DFT results

| Compound | Space group | System | Theory | Remark | Result |
|---|---|---|---|---|---|
| amorphous In-Ga-Zn oxide (In:Ga:Zn = 2:1:1) | - | Ga atom (bonded to 4 O; 3.81 Å from the defect) at interstitial H (charge -1; as a hydroxyl; nearest metals Ga at 2.4 Å, In at 2.7 Å, In at 2.7 Å, In at 2.8 Å and In at 2.8 Å) | DFT (r2SCAN) | not checked against measurements; a learned potential made the glass; metals trap two of the electrons, and in HSE06 such forms are almost never as stable as charge +1; without the cell's charged background, about 0.2 eV higher per unit of positive charge; with the core hole its sign may differ | Ga 1s binding energy shift in the initial-state approximation, relative to the Ga mean in the pristine film 0.13 eV; Ga 1s binding energy shift in the initial-state approximation, relative to the same atom without the defect -0.06 eV |
| acid hydrolysis of the Si–N bond in the silicon nitride cluster model Si(NHSiH3)(OH)2-NHSiH3 by H3O⁺ in aqueous solution | - | with 3 extra explicit water molecules and 1 M etchant, via an associative route | ωB97M-V/C-PCM//B3LYP-D4 | this method missed its lab check; no saddle was found, so a constrained structure stands in for it | Gibbs free energy of the fourth transition state (Si-N bond cleavage) relative to the separated reactants at 25 °C 8.3 kJ mol⁻¹ |
| free pair of neutral nitrogen and scandium atoms | - | positive sign corresponds to δ+ on Sc, lowest electronic state obtained | scalar-relativistic r2SCAN | - | dipole at 0.1 Å internuclear separation 2.41 D; dipole at 0.125 Å internuclear separation 4.58 D; dipole at 0.15 Å internuclear separation 4.42 D; dipole at 0.2 Å internuclear separation 3.99 D; dipole at 0.25 Å internuclear separation 3.43 D; dipole at 0.3 Å internuclear separation 2.62 D |
| bare Ge(001) slab with the (2×1) reconstruction | - | band of the symmetric Si-H stretch of SiH2 bonded to Ge and Si (one mode per cell) at the reacting site after the step Si2H6(g) → Si2H5* + H* (at neighbouring atoms of two dimers in one row (bare Ge and bare Ge)), A_cell = 2.6 nm² | rev-vdW-DF2 | not checked against measurements; the product may have lower forms | out-of-plane IR intensity per cell 18 km/mol |
| Mg-doped wurtzite ZnO with Mg on 33.3% of cation sites | - | zero stress, one Zn32Mg16O48 special quasirandom structure (SQS) | DFT-PBEsol | the same calculation in r2SCAN+rVV10 missed its lab check | basal-plane high-frequency permittivity ε_∞,11, 3 ∥ c 4.10; ε_∞,∥ 4.19 |
| a shorted capacitor of tetragonal (P4mm) BaTiO3 (001) between Pt(001) electrodes | - | 21 cation planes thick, ending in BaO, fcc Pt strained to fit the film, abrupt single-domain model, planes counted from the interface that the polarization points away from | r2SCAN+rVV10 | not checked against measurements | LDOS at E_F (cation plane 19) 0.00013 per eV per cation; LDOS at E_F (cation plane 20) 0.0068 per eV per cation; LDOS at E_F (cation plane 21) 0.019 per eV per cation |
| BaRhIn2 | #63 | at the r2SCAN equilibrium geometry, lattice constants ordered a < c < b | DFT (r2SCAN) | - | ballistic conductance per unit area across the (111) plane 0.403 ×10¹⁵ S/m² |
| O_i in a-In-Ga-Zn-O (In:Ga:Zn = 4:1:1) | - | at a site where it rests at charge 0 as a peroxide ion, with O bonded to In at 2.15 Å, In at 2.37 Å, and O bonded to In at 2.15 Å, In at 2.28 Å, In at 2.38 Å, Fermi level at the conduction band minimum, against ½O2 | DFT (r2SCAN) | a learned potential made the glass; not checked against measurements, and a related check on crystals missed; one site in one model | defect formation energy, q = 0 0.63 eV; defect formation energy, q = -2 -0.14 eV |
| Mg-Hf co-doped wurtzite AlN with 16.7% Mg and 16.7% Hf on the cation sites | - | (0001) layer biaxially strained by -3%, one Al32Mg8Hf8N48 quasirandom cell, no configurational averaging | DFT-PBEsol | the same calculation in r2SCAN+rVV10 missed its lab check | k_t^2 7.5 % |
| gaseous MoO2(OMe)2⁻ | - | doublet, anion of: dimethoxodioxomolybdenum | ωB97X-D3(BJ) | - | shortest center-to-ligand Mo-O distance 1.720 Å; longest center-to-ligand Mo–O distance 1.965 Å; smallest O–Mo–O bond angle 90 degrees; widest O–Mo–O angle 117 degrees |
| gas-phase ligand exchange Ru(C2H5)Cp(CO)2 + Si2H6 → RuHCp(CO)2 + CH3CH2SiH2SiH3 | - | - | transition-state theory with Eckart tunneling on PW6B95-D3(BJ)//ωB97X-D3(BJ) | not checked against measurements; part of the path wasn't followed, so the barrier may be higher | log10 rate constant (cm3 molecule-1 s-1, 100 °C, high-P limit) -38.5; log10 rate constant (cm3 molecule-1 s-1, 200 °C, high-P limit) -33.5; log10 rate constant (cm3 molecule-1 s-1, 300 °C, high-P limit) -30.2; log10 rate constant (cm3 molecule-1 s-1, 400 °C, high-P limit) -27.9 |
| SrAu5 | #191 | - | LAK | not checked against measurements | total Fermi surface area, summed over both spins 24.6 Å⁻²; mean Fermi velocity v_F 10.5 ×10⁵ m/s; density of states at the Fermi level 0.332 states/(eV atom) |
| reaction CFBr2I(g) + e⁻ → CBr2I⁻(g) + F(g) | - | - | CCSD(T)//ωB97X-D3(BJ) | not checked against measurements | 0 K thermochemical threshold energy 1.91 eV |
| IGZO | #10 | sulfur-on-oxygen substitution, Ga and Zn ordered in rows, charge +1, spin 1/2, on the O site with 2 Ga and 2 Zn at a mean 2.03 Å, about Cs symmetry, nucleus: In with 6 O at 2.12 to 2.26 Å, 3.38 Å from the atom with the most spin | hybrid DFT (HSE06) | this charge is never the stable one | C_Q(¹¹⁵In) 168 MHz; EFG asymmetry parameter η 0.86; integrated spin magnetization in the atom's Voronoi volume -0.002 electrons; local s-channel spin population (PAW-sphere projection) -0.001 electrons; net p-electron spin within the atom's projector augmented-wave sphere -0.002 electrons |
| a-TiO2 with a surface OH coverage of 4.1 per nm² | - | MoO2Cl2 adsorbed on a full inhibitor layer of acetic acid (bound by AcOH + OH* → C2H3O2* + H2O; 4.1 per nm²), less one molecule per cell,, slab cell with a surface area of 1.46 nm² | rev-vdW-DF2//r2SCAN+rVV10 | not checked against measurements; one patch of a glass that a learned potential made | adsorption energy of the intact molecule, negative when bound -0.76 eV |
| B substituting for Si at the coincidence interface of tetragonal WSi2(110) with Si-terminated 3C-SiC(111) | - | solute coverage 1 atom per 0.71 nm², 4:9 coincidence cell, 0.2° rotation, SiC strained -1.7% and -2.5% | RPBE | the same calculation in r2SCAN missed its lab check; an idealized interface, with no sites tried inside the SiC | ΔW_sep per solute atom (Rice-Wang), solute on the WSi2 fracture surface, negative for embrittlement -0.15 eV |